When three-coordinate oxygen vacancy neighboring scandium in HfO2 at a relative chemical potential Δμ(O) of −3 eV is calculated with VASP (PBEsol, Makov-Payne), the trap depth Et for the first electron is 1.11 eV, the first-electron relaxation energy is 1.04 eV, the correlation energy U of the defect center is 0.554 eV and the binding energy is 0.920 eV.